Computed values

When N incorporated on the O sublattice (next to 1 Ti) in tetragonal PZT 50/50 (P4mm, no. 99) (x_N = 16.7%) is calculated with PBEsol, the cell length a is 5.620 Å, the c lattice constant is 4.267 Å, the average distance from the dopant site to its nearest neighbor is 1.907 Å and the relative change in volume per atom is -0.439 %. We ran PBEsol on a slab model of the (110) surface of Os₂BeSi (thickness t ≈ 8 Å (ordered-cell indices)) and found that its cell length a is 4.050 Å, its unit-cell edge length b is 5.728 Å, its ⟨d_NN⟩ is 2.446 Å and its geometric thickness (center to center of the outermost atoms) is 6.133 Å. We ran LDA on orthorhombic TiAlHf₂C₄ (Pmmm, no. 47) and found that its cell length a is 3.156 Å, its unit-cell edge length b is 4.395 Å and its c lattice constant is 6.338 Å. When Mg substituting for Ag in CsKAgScCl6 (F-43m) (1 in 4) is calculated with r2SCAN, the cell length a is 10.34 Å, the average bond length at the dopant site (6 nearest neighbors) is 2.542 Å and the relative change in volume per atom is -1.438 %.